First-principles data

OH-covered a-SiO2 with 4.1 OH nm⁻², reaction O-H* + AlCl3 → O-AlCl2* + HCl (first ligand exchange), 1.45 nm² cell | transition-state theory on ωB97M-V//r²SCAN+rVV10 with a CCSD(T) cluster correction (remark: r2SCAN+rVV10 missed its lab check on barriers; a lower path may exist; one patch of a glass that a learned potential made; the products lie above the transition state) | log₁₀ of the first-order rate constant for reaction from the adsorbed state, in s⁻¹, at 100 °C 2.0 | log₁₀ of the first-order rate constant for reaction from the adsorbed state, in s⁻¹, at 200 °C 4.1 | log₁₀ of the first-order rate constant for reaction from the adsorbed state, in s⁻¹, at 300 °C 5.4 | log₁₀ of the first-order rate constant for reaction from the adsorbed state, in s⁻¹, at 400 °C 6.3
(001)-(2×1) surface of Si with a Ge surface layer one atom thick, clean away from the reaction site, reaction Si2H5* → SiH2* + SiH3* (decomposition of an adsorbed fragment; the group's SiH3 moves to a surface Ge atom that is three or more bonds from its site, and its Si atom bonds to a surface Ge atom that is two bonds from its site) at the two atoms of one dimer (Ge-Si2H5 and Ge-H), 2.36 nm² cell | transition-state theory on r²SCAN+rVV10 (remark: this method missed its lab check on barriers; a lower path may exist; a state with two lone dangling bonds may have a lower, spin-polarized form) | decadic logarithm of the kinetic constant for passing over the barrier, k in s⁻¹, at 400 °C -3.9 | decadic logarithm of the kinetic constant for passing over the barrier, k in s⁻¹, at 600 °C -0.1 | decadic logarithm of the kinetic constant for passing over the barrier, k in s⁻¹, at 800 °C 2.2 | decadic logarithm of the kinetic constant for passing over the barrier, k in s⁻¹, at 1000 °C 3.9
clean (110) surface of GaP, reaction Si (adatom) + Ga (top layer) → Si (top layer) + Ga (adatom) (an adatom's exchange into the top layer), 1.25 nm² cell | transition-state theory on HSE06-D3(BJ)//r²SCAN+rVV10 (remark: not checked against measurements) | decadic logarithm of the kinetic constant for passing over the barrier, k in s⁻¹, at 400 °C 6.6 | decadic logarithm of the kinetic constant for passing over the barrier, k in s⁻¹, at 550 °C 7.8 | decadic logarithm of the kinetic constant for passing over the barrier, k in s⁻¹, at 700 °C 8.6
H-terminated Ge(001)-(2×1) under −3.0% biaxial strain, reaction H* + H* → H2(g) (recombinative desorption) at the two atoms of one dimer (Ge-H and Ge-H), 2.41 nm² cell | transition-state theory on r²SCAN+rVV10 (remark: this method missed its lab check on barriers) | decadic logarithm of the kinetic constant for passing over the barrier, k in s⁻¹, at 300 °C -5.0 | decadic logarithm of the kinetic constant for passing over the barrier, k in s⁻¹, at 400 °C -2.2 | decadic logarithm of the kinetic constant for passing over the barrier, k in s⁻¹, at 500 °C -0.1
otherwise clean Si(001)-2×1, calculated in a cell of four dimers, reaction H* + H* → H2(g) (recombinative desorption) at neighbouring atoms of two dimers in one row (Si-H and Si-H), 1.18 nm² cell | transition-state theory on rev-vdW-DF2//r²SCAN+rVV10 (remark: r2SCAN+rVV10 missed its lab check on barriers; a bare dimer is flat rather than buckled in some state; a state with two lone dangling bonds may have a lower, spin-polarized form; an unconfirmed saddle) | decadic logarithm of the kinetic constant for passing over the barrier, k in s⁻¹, at 400 °C -0.5 | decadic logarithm of the kinetic constant for passing over the barrier, k in s⁻¹, at 600 °C 3.0 | decadic logarithm of the kinetic constant for passing over the barrier, k in s⁻¹, at 800 °C 5.1 | decadic logarithm of the kinetic constant for passing over the barrier, k in s⁻¹, at 1000 °C 6.6
clean Si(001)-2×1 with one Sn atom just underneath the site, reaction Si2H6(g) → Si2H5* + H* (dissociative adsorption) at the two atoms of one dimer (bare Si and bare Si), 2.36 nm² cell | transition-state theory on r²SCAN+rVV10 (remark: this method missed its lab check on barriers) | log₁₀ of the first-order rate constant for reaction from the adsorbed state, in s⁻¹, at 800 °C 11.4 | log₁₀ of the first-order rate constant for reaction from the adsorbed state, in s⁻¹, at 1000 °C 11.6
otherwise adsorbate-free GaN(10-10) slab with an applied in-plane strain of −3.0%, reaction CH3* + H* → CH4(g) (recombinative desorption) at two bonded surface atoms (Ga-CH3 and N-H), 1.24 nm² cell | transition-state theory on ωB97M-V//r²SCAN+rVV10 (remark: r2SCAN+rVV10 missed its lab check on barriers) | decadic logarithm of the kinetic constant for passing over the barrier, k in s⁻¹, at 700 °C -0.1 | decadic logarithm of the kinetic constant for passing over the barrier, k in s⁻¹, at 900 °C 2.2 | decadic logarithm of the kinetic constant for passing over the barrier, k in s⁻¹, at 1100 °C 3.8
hydroxylated wurtzite ZnO(0001) with 5.6 bridging OH/nm², reaction O-ZnEt* → O-ZnH* + CH2=CH2 (β-hydride elimination; following O-H* + ZnEt2 → O-ZnEt* + C2H6; the grafted Zn is bonded to one O and one OH of the surface), 1.08 nm² cell | transition-state theory on ωB97M-V//r²SCAN+rVV10 (remark: not checked against measurements; the polar slab has an unscreened field) | decadic logarithm of the kinetic constant for passing over the barrier, k in s⁻¹, at 100 °C -12.4 | decadic logarithm of the kinetic constant for passing over the barrier, k in s⁻¹, at 200 °C -7.2 | decadic logarithm of the kinetic constant for passing over the barrier, k in s⁻¹, at 300 °C -3.8 | decadic logarithm of the kinetic constant for passing over the barrier, k in s⁻¹, at 400 °C -1.4
clean anatase TiO2 (101) slab, ligand transfer O* + NbF5 → O-NbF4* + F*, which hands F to a top Ti atom (originally bonded to 5 O), 1.55 nm² cell | transition-state theory on ωB97M-V//r²SCAN+rVV10 (remark: not checked against measurements; a higher saddle may lie on the way) | log10 of the first-order rate constant in s⁻¹ for reaction of the adsorbed reactant at 150 °C 6.9 | log10 of the first-order rate constant in s⁻¹ for reaction of the adsorbed reactant at 250 °C 8.0 | log10 of the first-order rate constant in s⁻¹ for reaction of the adsorbed reactant at 350 °C 8.7
amorphous-phase HfO2, θ(F) = 6.7 nm⁻², ligand transfer F* + AlCl2(CH3) → Cl* + AlFCl(CH3), which hands Cl to a top Hf atom (originally bonded to 5 F and 1 O), 1.19 nm² cell | transition-state theory on HSE06-D3(BJ)//r²SCAN+rVV10 (remark: r2SCAN+rVV10 missed its lab check on barriers; a higher saddle may lie on the way; one patch of a glass that a learned potential made; the products lie above the transition state; the surface is metastable, as it has a lower form) | log10 of the first-order rate constant in s⁻¹ for reaction of the adsorbed reactant at 150 °C 4.7 | log10 of the first-order rate constant in s⁻¹ for reaction of the adsorbed reactant at 250 °C 6.2 | log10 of the first-order rate constant in s⁻¹ for reaction of the adsorbed reactant at 350 °C 7.2
otherwise H-covered 4H-SiC(11-20), reaction BH2* → BH* + H* (decomposition of an adsorbed fragment; the group's H moves to a surface C atom that is bonded to its site) at two bonded surface atoms (Si-BH2 and bare C), 1.07 nm² cell | transition-state theory on ωB97M-V//r²SCAN+rVV10 with a CCSD(T) cluster correction (remark: r2SCAN+rVV10 missed its lab check on barriers; other bonds change too; the surface rearranged as it relaxed) | decadic logarithm of the kinetic constant in 1/s from the starting configuration of the reaction path at 1100 °C 5.6 | decadic logarithm of the kinetic constant in 1/s from the starting configuration of the reaction path at 1350 °C 6.8 | decadic logarithm of the kinetic constant in 1/s from the starting configuration of the reaction path at 1600 °C 7.7
H-covered Si(001)-2×1, with one Ga atom in the nearest like top site that isn't bonded to the site, reaction H* + H* → H2(g) (recombinative desorption) at the two atoms of one dimer (Si-H and Si-H), no H on Ga, 2.36 nm² cell | transition-state theory on r²SCAN+rVV10 (remark: this method missed its lab check on barriers) | decadic logarithm of the kinetic constant for passing over the barrier, k in s⁻¹, at 400 °C -6.1 | decadic logarithm of the kinetic constant for passing over the barrier, k in s⁻¹, at 600 °C -1.6 | decadic logarithm of the kinetic constant for passing over the barrier, k in s⁻¹, at 800 °C 1.2 | decadic logarithm of the kinetic constant for passing over the barrier, k in s⁻¹, at 1000 °C 3.2
a-Ta2O5 surface with an areal OH density of 4.7 × 10¹⁴ cm⁻², reaction O-H* + HfCl4 → O-HfCl3* + HCl (first ligand exchange), 1.27 nm² cell | transition-state theory on HSE06-D3(BJ)//r²SCAN+rVV10 (remark: r2SCAN+rVV10 missed its lab check on barriers; one patch of a glass that a learned potential made) | log10 of the first-order rate constant in s⁻¹ for barrier crossing from the adsorbed state at 100 °C 5.3 | log10 of the first-order rate constant in s⁻¹ for barrier crossing from the adsorbed state at 200 °C 7.1 | log10 of the first-order rate constant in s⁻¹ for barrier crossing from the adsorbed state at 300 °C 8.3 | log10 of the first-order rate constant in s⁻¹ for barrier crossing from the adsorbed state at 400 °C 9.1
H-covered Si0.75Ge0.25(001)-2×1, strained to the lattice of Si (−1.0%), reaction H* + H* → H2(g) (recombinative desorption) at neighbouring atoms of two dimers in one row (Si-H and Si-H), 2.36 nm² cell | transition-state theory on HSE06-D3(BJ)//r²SCAN+rVV10 (remark: r2SCAN+rVV10 missed its lab check on barriers; one random arrangement of the alloy) | decadic logarithm of the kinetic constant for passing over the barrier, k in s⁻¹, at 400 °C -2.9 | decadic logarithm of the kinetic constant for passing over the barrier, k in s⁻¹, at 600 °C 1.0 | decadic logarithm of the kinetic constant for passing over the barrier, k in s⁻¹, at 800 °C 3.5 | decadic logarithm of the kinetic constant for passing over the barrier, k in s⁻¹, at 1000 °C 5.3
a-Si3N4 with 4.3 NH2/nm² and 4.3 NH/nm², etch step (*N)2(*NH)SiF + HF(g) + H2O(g) → (*N)(*NH)SiF2 + *NH + H2O(g) (HF breaking the Si-N back bond (to *N), with H2O as the proton's relay), at the Si that starts bonded to F at 1.61, N at 1.70, N at 1.78 and N at 1.82 Å, whose 1.78 Å bond breaks, 1.16 nm² cell | transition-state theory on rev-vdW-DF2//r²SCAN+rVV10 (remark: r2SCAN+rVV10 missed its lab check on barriers; a lower path may exist; its edge-sharing tetrahedra may be unusually reactive; one patch of a glass that a learned potential made; one site of one small amorphous model; the surface is metastable, as it has a lower form) | base-10 logarithm of the first-order rate constant in s⁻¹ for reaction of the adsorbed reactant at 25 °C -12.5 | base-10 logarithm of the first-order rate constant in s⁻¹ for reaction of the adsorbed reactant at 250 °C -2.2 | base-10 logarithm of the first-order rate constant in s⁻¹ for reaction of the adsorbed reactant at 600 °C 3.3
W(110) with 5.3 Cl per nm² on its terrace, etch step *WCl4 + *Cl → WCl5(g) (the W is an adatom, and takes Cl from the terrace), 1.13 nm² cell | transition-state theory on rev-vdW-DF2//r²SCAN+rVV10 (remark: not checked against measurements; a higher saddle may lie on the way; the products lie above the transition state) | decimal logarithm of the rate constant for surmounting the barrier (s⁻¹) at T = 25 °C 2.6 | decimal logarithm of the rate constant for surmounting the barrier (s⁻¹) at T = 250 °C 6.9 | decimal logarithm of the rate constant for surmounting the barrier (s⁻¹) at T = 600 °C 9.1
clean Ru(0001), reaction F* + SiF3* → SiF4 (ligand's removal by a reducing agent's fragment; following SiF4 → SiF3* + F*; the grafted Si is bonded to three Ru of the surface), 1.01 nm² cell | transition-state theory on RPBE//r²SCAN+rVV10 (remark: not checked against measurements; the products lie above the transition state) | decadic logarithm of the kinetic constant for passing over the barrier, k in s⁻¹, at 100 °C 7.5 | decadic logarithm of the kinetic constant for passing over the barrier, k in s⁻¹, at 200 °C 8.4 | decadic logarithm of the kinetic constant for passing over the barrier, k in s⁻¹, at 300 °C 9.0 | decadic logarithm of the kinetic constant for passing over the barrier, k in s⁻¹, at 400 °C 9.4
GaN(0001) with co-adsorbed H on surrounding sites, reaction NH2* + H* → NH3(g) (recombinative desorption) at two neighbouring top atoms (B-NH2 and Ga-H), H on three top atoms in four, 1.05 nm² cell | transition-state theory on RPBE//r²SCAN+rVV10 (remark: r2SCAN+rVV10 missed its lab check on barriers; the products lie above the transition state; the reference surface relaxed to a lower form) | decadic logarithm of the kinetic constant for passing over the barrier, k in s⁻¹, at 700 °C 6.5 | decadic logarithm of the kinetic constant for passing over the barrier, k in s⁻¹, at 900 °C 7.6 | decadic logarithm of the kinetic constant for passing over the barrier, k in s⁻¹, at 1100 °C 8.3
Ir(111) at a terrace loading of 1.0 Br/nm², etch step *Ir + *Br → IrBr(g) (the Ir is an adatom, and takes Br from the terrace), 1.02 nm² cell | transition-state theory on r²SCAN+rVV10 (remark: not checked against measurements; the products lie above the transition state) | decimal logarithm of the rate constant for surmounting the barrier (s⁻¹) at T = 25 °C 9.8 | decimal logarithm of the rate constant for surmounting the barrier (s⁻¹) at T = 250 °C 11.0 | decimal logarithm of the rate constant for surmounting the barrier (s⁻¹) at T = 600 °C 11.6
clean (10-10) surface of AlN, reaction Ge (adatom) + Al (top layer) → Ge (top layer) + Al (adatom) (an adatom's exchange into the top layer), 1.23 nm² cell | transition-state theory on r²SCAN+rVV10 (remark: not checked against measurements) | decadic logarithm of the kinetic constant for passing over the barrier, k in s⁻¹, at 1100 °C 3.9 | decadic logarithm of the kinetic constant for passing over the barrier, k in s⁻¹, at 1350 °C 5.3 | decadic logarithm of the kinetic constant for passing over the barrier, k in s⁻¹, at 1600 °C 6.3
hydroxylated α-Al2O3(0001) with 15.3 bridging OH/nm², reaction O-H* + ZnEt2 → O-ZnEt* + C2H6 (first ligand exchange), 1.37 nm² cell | transition-state theory on HSE06-D3(BJ)//r²SCAN+rVV10 (remark: r2SCAN+rVV10 missed its lab check on barriers) | log₁₀ of the first-order rate constant for reaction from the adsorbed state, in s⁻¹, at 100 °C 3.9 | log₁₀ of the first-order rate constant for reaction from the adsorbed state, in s⁻¹, at 200 °C 5.8 | log₁₀ of the first-order rate constant for reaction from the adsorbed state, in s⁻¹, at 300 °C 7.0 | log₁₀ of the first-order rate constant for reaction from the adsorbed state, in s⁻¹, at 400 °C 7.8
clean Si(001)-2×1 with +1.5% in-plane biaxial strain, reaction Te (adatom) + Si (top layer) → Te (top layer) + Si (adatom) (an adatom's exchange into the top layer), 2.44 nm² cell | transition-state theory on HSE06-D3(BJ)//r²SCAN+rVV10 (remark: not checked against measurements; a bare dimer is flat rather than buckled in some state; a lower path may exist; a structure isn't fully relaxed; on this stretched face a flat dimer may be lower) | decadic logarithm of the kinetic constant for passing over the barrier, k in s⁻¹, at 400 °C -4.4 | decadic logarithm of the kinetic constant for passing over the barrier, k in s⁻¹, at 600 °C -0.3 | decadic logarithm of the kinetic constant for passing over the barrier, k in s⁻¹, at 800 °C 2.2 | decadic logarithm of the kinetic constant for passing over the barrier, k in s⁻¹, at 1000 °C 4.0
bare TiN(100) surface, reaction ZnEt2 → ZnEt* + Et* (dissociative adsorption), 1.16 nm² cell | transition-state theory on rev-vdW-DF2//r²SCAN+rVV10 (remark: r2SCAN+rVV10 missed its lab check on barriers) | log₁₀ of the first-order rate constant for reaction from the adsorbed state, in s⁻¹, at 100 °C 3.3 | log₁₀ of the first-order rate constant for reaction from the adsorbed state, in s⁻¹, at 200 °C 5.3 | log₁₀ of the first-order rate constant for reaction from the adsorbed state, in s⁻¹, at 300 °C 6.7 | log₁₀ of the first-order rate constant for reaction from the adsorbed state, in s⁻¹, at 400 °C 7.6